Calculations on CaGaNO (Pca21) with DFT-HSE06 yield a theoretical bandgap of 3.10 eV.
Calculations on PdO2F2 (#2) with DFT (LDA) yield a hole effective mass (harmonic mean over directions) of 3.295 m_e.
With DFT-r2SCAN, we obtain for Sn3S (#25) (+1% biaxial strain parallel to (001)) a cell parameter a of 4.282 Å, a unit-cell parameter b of 5.923 Å, a lattice constant c of 4.325 Å, a calculated density of 5.877 g/cm3, a mean distance to the closest neighbouring atom of 2.820 Å and a shortest center-to-vertex distance in the Sn coordination polyhedron of 2.667 Å.
Calculations on FePd4Pt4 (#12) (lattice parameters set to FePd4Ni4 values) with DFT-r2SCAN yield an electronic DOS in a window of about ±0.2 eV centered on the Fermi energy of 0.856 states/eV per atom, a spin polarisation near the Fermi level of -13.81 % and a max. atomic spin moment ms of 3.393 μ_B.
With DFT (LDA), we obtain for WCuAl (#74) a formation energy of -0.15 eV/atom.
With MACE-MPA-0 (machine-learned potential), we obtain for SrPbTeO6 (#149) a K0 of 79 GPa.
With DFT-r2SCAN, we obtain for TaNiSi (#62) a formation energy of -0.71 eV/atom.
With vdW-DF-cx, we obtain for SrRhIrGe2 (I-4m2) (+0.5% biaxial strain in the (110) plane) a theoretical bandgap of 0.00 eV.
With DFT (LDA), we obtain for C4S6 (#14) (P = 3 GPa) a hole effective mass (harmonic mean over directions) of 1.345 m_e.
With DFT-PBEsol, we obtain for Mn3CuAl4 (#47) a d_max from Cu to its first coordination shell of 2.959 Å.
Calculations on B5P2As2Sb (#160) with DFT-r2SCAN yield a hole effective mass (harmonic mean over directions) of 0.298 m_e.
With DFT (LDA), we obtain for MnPt2Sn (#225) a magnetic moment per atom of 0.98 μ_B/atom.
Calculations on Zr5CrN6 (C2/m) (on the lattice of Ti5CrN6) with HSEsol yield a theoretical bandgap of 0.00 eV.
Calculations on ZrGe (#62) (-2.25% biaxial strain parallel to (001)) with DFT-PBEsol yield an average volume per atom of 17.7 Å³ per atom.
Calculations on Fe5PtZnNi3 (#99) with PET-OMat-S (machine-learned potential) yield an average volume per atom of 12.1 Å³ per atom.
Calculations on Mo2W2PdPt7 (#25) (-1.5% biaxial strain parallel to (001)) with DFT-PBEsol yield an electronic DOS in a window of about ±0.4 eV centered on the Fermi energy of 0.538 states/eV per atom, a strain energy per atom of 13.59 meV atom⁻¹ and a mean in-plane normal stress in the tension-positive convention of -9.908 GPa.